crystal	symmetry	system	theory	remark	result	experiment
lanthanum iron palladium oxide La2FePdO6	R-3, No. 148	(11-20) surface plane, 5.6 Å thick layer	DFT-HSE06	not the ground state	net spin moment 0.40 μB per atom	-
lanthanum platinum indium silicide La2Pt3InSi4	C222, No. 21	-	DFT-HSE06	-	near-Fermi-level density of states (DOS, window half-width ≈ 0.4 eV) 0.255 states/eV per atom	-
zeta-Cu10Sn3	P63/m, No. 176	gallium substituting for tin, 1 out of 6	DFT-r2SCAN	doubtful	substitution energy E_sub -0.46 eV	-
yttrium bismuth telluride Y4BiTe3	Cmmm, No. 65	neutral bismuth vacancy, simulation box of 32 atoms	DFT-PBEsol	-	near-Fermi-level density of states (DOS, window half-width ≈ 0.4 eV) 0.558 states/eV per atom	-
zirconium iron aluminum silicide Zr3FeAl3Si2	P-62m, No. 189	-	PET-OMat-S (machine-learned potential)	without LO-TO splitting	maximum zone-center phonon frequency (no LO-TO splitting) 359 cm^-1	-
intermetallic Ti3Co2Cu	P-3m1, No. 164	(11-20) surface plane, 8.4 Å thick layer	DFT-PBEsol	-	near-Fermi-level density of states (DOS, window half-width ≈ 0.2 eV) 1.091 states/eV per atom; largest single-site spin moment (m_max) 0.000 μB; electron spin polarization in an energy window around E_F 17.28 %	-
magnesium telluride MgTe	P42/mnm, No. 136	neutral tellurium vacancy, simulation box of 32 atoms	RS-DDH	-	calculated maximum gap around the Fermi energy 2.682 eV; calculated highest occupied to lowest unoccupied eigenvalue gap 2.682 eV	undoped MgTe (phase not stated): band gap = 3.49 eV
La3Pd2Si2N3	I4/mmm, No. 139	-	DFT-HSE06	-	near-Fermi-level density of states (DOS, window half-width ≈ 0.4 eV) 0.275 states/eV per atom	-
NbRh	-	(001) film, about 11 Å thick, with Zr for the outermost Nb	DFT-PBEsol	-	near-Fermi-level density of states (DOS, window half-width ≈ 0.2 eV) 0.859 states/eV per atom	-
V10Si6C	P-31m, No. 162	-	vdW-DF2	-	near-Fermi-level density of states (DOS, window half-width ≈ 0.4 eV) 0.730 states/eV per atom	-
BaCa2La3Ge3Sn3	C2, No. 5	-	r2SCAN+D3(BJ)	-	E_form -0.79 eV atom⁻¹	-
intermetallic Ti2MoBi	P4/mmm, No. 123	-	DFT-HSE06	-	near-Fermi-level density of states (DOS, window half-width ≈ 0.4 eV) 0.511 states/eV per atom	-